Computed values

[LAK ΔSCF on r2SCAN geometries] amorphous In-Ga-Zn oxide (In:Ga:Zn = 4:1:1), O atom (of a hydroxyl; neighbours In at 2.16 Å (which has 6 O), Zn at 2.21 Å (5 O), In at 2.40 Å (5 O); H at 1.002 Å; 1.0 Å from the defect) at interstitial H (charge -1; as a hydroxyl; nearest metals In at 2.6 Å, In at 2.6 Å, Zn at 2.7 Å, In at 2.8 Å and In at 2.8 Å) (remark: a learned potential made the glass; metals trap two of the electrons, and in HSE06 such forms are almost never as stable as charge +1; without the cell's charged background, about 0.2 eV higher per unit of positive charge): O 1s chemical shift in binding energy, referenced to the average of all O sites in the defect-free film = 0.53 eV
[harmonic transition-state theory on RPBE//rev-vdW-DF2] the reaction Mo((CH3)3CN)2Cl2* + Al(CH3)2* → Mo((CH3)3CN)2Cl* + Al(CH3)2Cl* on Mo(110) (remark: a lower path, on which other bonds change too, may exist; the barrier may be far too high, as the path may not begin at the reactant's lowest pose; further bonds break past the saddle): log₁₀(k_1/s⁻¹), forward step, per site with θ = 1 for each adsorbed reactant, T = 200 °C = 0.5, log₁₀(k_1/s⁻¹), forward step, per site with θ = 1 for each adsorbed reactant, T = 300 °C = 2.6, log₁₀(k_1/s⁻¹), forward step, per site with θ = 1 for each adsorbed reactant, T = 400 °C = 4.0, log10 of the reverse rate constant in s⁻¹ at 300 °C, per site at unit coverages = 6.5